LDA gives monoclinic AuAgW₁₀ (space group C2/m, No. 12) a D(E) averaged from about 0.4 eV below to about 0.4 eV above E_F of 0.675 states/eV per atom. HSE gives tetragonal AgNiCaSi₂ (space group I-4m2, No. 119) (on the lattice of CaNiCuSi2) a D(E) averaged from about 0.2 eV below to about 0.2 eV above E_F of 0.354 states/eV per atom. GGA-PBEsol predicts that rhombohedral InCsCl₃ (space group R-3, No. 148) has an E_f of -1.52 eV per atom. PET-MAD-S 1.6 (machine-learned potential) gives rhombohedral Ru₂W₃Ta₂ (space group R-3m, No. 166) (remark: without LO-TO splitting) a top zone-centre optical mode of 202 1/cm. r²SCAN+rVV10 gives rhombohedral YCdAsSe (space group R3m, No. 160) a mean atomic volume of 31.1 Å³ per atom. r²SCAN gives Ta2CSb (space group P63/mmc) a mean atomic volume of 15.8 Å³ per atom. vdW-DF-cx gives orthorhombic In₂Ca₂I₅Cl (space group Amm2, No. 38) a m_e* of 0.52 m0. r²SCAN predicts that monoclinic ZnCdMg₂Se₄ (space group Cm, No. 8) has a computed smallest direct gap of 2.167 eV. HSE03+SOC gives Y2InGe (space group Amm2) a D(E) averaged from about 0.2 eV below to about 0.2 eV above E_F of 0.587 states/eV per atom and a mean carrier speed at the Fermi energy of 4.020 10⁵ m/s. r²SCAN gives cubic SnCu₄In (space group F-43m, No. 216) (on the lattice of AgCu4Sn) a D(E) averaged from about 0.2 eV below to about 0.2 eV above E_F of 0.232 states/eV per atom, a polarization-averaged intraband plasma energy of 6.541 eV and a ρ_0λ averaged over transport directions of 12.52 10⁻¹⁶ Ω m². vdW-DF2 predicts that In2CdF4 (space group I4/mmm) has a computed smallest direct gap of 2.058 eV. r²SCAN predicts that orthorhombic AgNa₂Cl₃ (space group Immm, No. 71) (+1% biaxial strain in the (001) plane) has a lowest zone-center optical phonon frequency (negative if imaginary) of 59.11 1/cm. rVV10 gives orthorhombic SnTe (space group Pnma, No. 62) (-3% biaxial strain in the (100) plane, other dimensions held) (remark: without LO-TO splitting) a top zone-centre optical mode of 124 1/cm. TM gives Mg2ZnSSe2 (space group P3m1) (remark: doubtful: it includes the strain energy of another functional's geometry) an E_f of -1.07 eV per atom. r²SCAN gives L12 TiNi3 (space group Pm-3m) a crystal density of 8.160 g/cm^3, a ⟨d_NN⟩ of 2.526 Å, an a of 3.572 Å and a mean distance d_avg of the 12 nearest atoms from the Ni site of 2.526 Å. GGA-PBEsol gives tetragonal CdRb₂F₂I₂ (space group I4/mmm, No. 139) (-1.5% biaxial strain in the (001) plane, other dimensions held) (remark: without LO-TO splitting) a top zone-centre optical mode of 233 1/cm.